DFT results

With PW91, we obtain for orthorhombic iron cobalt boride FeCoB₂ (space group Amm2, orthorhombic) a D(E) averaged from about 0.4 eV below to about 0.4 eV above E_F of 0.633 states/eV per atom, a spin polarization near the Fermi level of -17.70 % and a largest on-site spin moment of 0.839 Bohr magnetons.

With PBE+SOC, we obtain for tetragonal Ru-Ir compound RuIr (space group P4/mmm, tetragonal) (3 + 3 superlattice) a D(E) averaged from about 0.4 eV below to about 0.4 eV above E_F of 1.010 states/eV per atom.

With PBE, we obtain for chalcopyrite GaCuS₂ a CBM effective mass of 0.12 m_0. Experiment gives GaCuS2 (I-42d) an electron mass of 0.13 m_e (phase-shift-difference).

With PBE, we obtain for wurtzite GaP (space group P6₃mc, hexagonal) an orientationally averaged effective hole mass (harmonic average) of 0.241 m_0. As measured, GaP (sphalerite, F-43m) has a hole mass of 0.67 m_e.